Simulation summary

r2SCAN predicts that tetragonal TiVMoCo (110) (space group P4mm, no. 99) (film 4.3 angstroms in thickness) has a calculated band gap E_g of 0.00 eV.
rev-vdW-DF2 predicts that Pb substituting for Bi (site 2 of 2) in Bi2O2ClBr (space group P4mm) (1 in 8) has a calculated largest gap near E_F of 1.986 eV and a calculated occupied-unoccupied gap of 0.000 eV.